DFT results

According to DFT (r2SCAN), orthorhombic TiSi3 (No. 63) has a volume of 14.6 Å³ per atom.

According to DFT (r2SCAN), Mg2HfVN4 (I-4m2) has a volume of 10.3 Å³ per atom.

At the DFT (r2SCAN) level, Y6B (Pmma) shows a volume of 29.2 Å³ per atom.

According to r²SCAN+rVV10, monoclinic CrSn3P4 (No. 4) has a volume of 23.1 Å³ per atom.

According to r²SCAN+rVV10, monoclinic SnOS (No. 10) has a volume of 17.4 Å³ per atom.

According to DFT-PBEsol, monoclinic In2B (No. 11) has a volume of 19.9 Å³ per atom.

According to DFT (r2SCAN), MnScO3 (R3m) has a volume of 11.0 Å³ per atom.

According to r²SCAN+U, monoclinic Co2MnSiO6 (No. 13) has a volume of 10.7 Å³ per atom.

At the DFT (r2SCAN) level, monoclinic BaLaSbO5 (No. 12) (spin-unpolarized) shows a volume of 15.7 Å³ per atom.

At the DFT (r2SCAN) level, monoclinic CdTeO2F2 (No. 13) shows a volume of 16.5 Å³ per atom.

At the r²SCAN+rVV10 level, triclinic LaSi3As5 (No. 2) shows a volume of 23.5 Å³ per atom.

According to DFT (r2SCAN), tetragonal Mg4Co2Pd5Sb4 (No. 111) has a volume of 17.4 Å³ per atom.